compound  system  theory  remark  result
amorphous 61.5SiO2-26.8SrO-11.7Na2O (mol%)  -  r2SCAN+rVV10  a learned potential made the glass; this method failed its lab check; its conductivities tend to be low  Allen-Feldman thermal conductivity at 300 K 0.624 W/(m K); thermal diffusivity at 300 K 0.321 mm²/s
amorphous Co53B26Fe21  -  r²SCAN  a learned potential made the glass  harmonic heat capacity (100 K) 0.224 J/(g K); harmonic heat capacity (150 K) 0.326 J/(g K); harmonic heat capacity (200 K) 0.391 J/(g K); harmonic heat capacity (250 K) 0.432 J/(g K); harmonic heat capacity (300 K) 0.460 J/(g K); harmonic heat capacity (400 K) 0.493 J/(g K)
amorphous C48N22Si16H14 at 2.307 g/cm³  -  r2SCAN+rVV10  a learned potential made the glass  harmonic heat capacity (500 K) 1.19 J/(g K); harmonic heat capacity (600 K) 1.32 J/(g K)
amorphous Ca54B24Si15Zr7  -  r²SCAN  a learned potential made the glass  harmonic heat capacity (100 K) 0.388 J/(g K); harmonic heat capacity (150 K) 0.496 J/(g K); harmonic heat capacity (200 K) 0.558 J/(g K); harmonic heat capacity (250 K) 0.596 J/(g K); harmonic heat capacity (300 K) 0.622 J/(g K); harmonic heat capacity (400 K) 0.654 J/(g K)
amorphous Si84B16 oxynitride with 52% N  -  r2SCAN+rVV10  a learned potential made the glass  harmonic heat capacity (500 K) 0.996 J/(g K); harmonic heat capacity (600 K) 1.07 J/(g K)
amorphous Si86P14 oxide  -  r2SCAN with HSE06's shift  a learned potential made the glass  calculated Tauc gap 7.846 eV; refractive index at 633 nm 1.473
amorphous 88.9SiO2-11.1P2O5 (mol%)  -  r2SCAN+rVV10  a learned potential made the glass  density 2.30 g/cm³
amorphous 50Nb2O5-13.9La2O3-19.7TiO2-16.4SiO2 (mol%)  -  r2SCAN+rVV10  a learned potential made the glass; this method failed its lab check; its conductivities tend to be low  Allen-Feldman thermal conductivity (100 K) 0.388 W/(m K); Allen-Feldman thermal conductivity (150 K) 0.530 W/(m K); Allen-Feldman thermal conductivity (200 K) 0.630 W/(m K); Allen-Feldman thermal conductivity (250 K) 0.703 W/(m K); Allen-Feldman thermal conductivity (400 K) 0.827 W/(m K); Allen-Feldman thermal conductivity (500 K) 0.868 W/(m K)
amorphous Al40O60  Cl interstitial (Cl_i), avg. over sites, E_F = 0 at the VBM, Cl2 molecule reference  HSE06  this method failed its lab check; a learned potential made the glass  formation energy (charge +1) 0.49 eV; formation energy (charge 0) 2.40 eV; formation energy (charge -1) 3.65 eV
amorphous Fe79B14Si7  -  r²SCAN  a learned potential made the glass  harmonic heat capacity (100 K) 0.236 J/(g K); harmonic heat capacity (150 K) 0.336 J/(g K); harmonic heat capacity (200 K) 0.395 J/(g K); harmonic heat capacity (250 K) 0.431 J/(g K); harmonic heat capacity (300 K) 0.455 J/(g K); harmonic heat capacity (400 K) 0.482 J/(g K)
amorphous Ti64Ni36  -  r²SCAN  a learned potential made the glass  harmonic heat capacity (100 K) 0.277 J/(g K); harmonic heat capacity (150 K) 0.367 J/(g K); harmonic heat capacity (200 K) 0.411 J/(g K); harmonic heat capacity (250 K) 0.434 J/(g K); harmonic heat capacity (300 K) 0.448 J/(g K); harmonic heat capacity (400 K) 0.462 J/(g K)
amorphous 43.9Al2O3-56.1TiO2 (mol%)  -  r2SCAN+rVV10  a learned potential made the glass  Cahill-Pohl minimum thermal conductivity at 300 K 1.4 W/(m K); Cahill-Pohl minimum thermal conductivity at high temperature 1.8 W/(m K); longitudinal speed of sound 7.56 km/s; transverse speed of sound 4.08 km/s
amorphous Zr72Hf28 oxynitride with 16% N  -  r2SCAN with HSE06's shift  a learned potential made the glass  calculated Tauc gap 3.904 eV; refractive index at 633 nm 2.288
amorphous Al42.86O42.86N14.29  C at the O position (CO)  HSE06  this method failed its lab check in oxides; a learned potential made the glass  standard deviation over sites of the transition level above valence band (+2/+1) 0.23 eV; standard deviation over sites of the transition level above valence band (+1/0) 0.30 eV; standard deviation over sites of the transition level above valence band (0/-1) 0.61 eV; standard deviation over sites of the transition level above valence band (-1/-2) 0.44 eV; standard deviation over sites of the transition level above valence band (+2/0) 0.25 eV; standard deviation over sites of the transition level above valence band (+1/-1) 0.43 eV
amorphous Sb23Ge7Se46Te24  -  r2SCAN+rVV10  a learned potential made the glass; its conductivities tend to be high  Cahill-Pohl minimum thermal conductivity at 300 K 0.25 W/(m K); Cahill-Pohl minimum thermal conductivity at high temperature 0.26 W/(m K); longitudinal speed of sound 2.22 km/s; transverse speed of sound 1.19 km/s
amorphous 60La2O3-40Ta2O5 (mol%)  -  r2SCAN+rVV10  a learned potential made the glass  Cahill-Pohl minimum thermal conductivity at 300 K 0.72 W/(m K); Cahill-Pohl minimum thermal conductivity at high temperature 0.77 W/(m K); longitudinal speed of sound 4.22 km/s; transverse speed of sound 2.16 km/s